HSE06 predicts that carbon substituting for oxygen near the interface of amorphous SiO2 on amorphous InGaZnO4 (distance from interface 1 into the amorphous InGaZnO4: 4.0 Å) (remark: one site in one model; one charge is only metastable; includes a wider rearrangement of the stack; an unsure charge correction; this method missed its lab check) has a (+6/+5) charge transition level above the a-InGaZnO4 VBM of 4.75 eV.
TASK predicts that carbon substituting for oxygen near the interface of amorphous HfO2 on amorphous InGaZnO4 (distance from interface 1 into the amorphous InGaZnO4: 6.7 Å) (remark: one site in one model; a metastable level in HSE06; the glass itself may hold the carrier; includes a wider rearrangement of the stack; an unsure charge correction; the same calculation in HSE06 missed its lab check) has a (+6/+4) charge transition level above the a-InGaZnO4 VBM of 2.32 eV.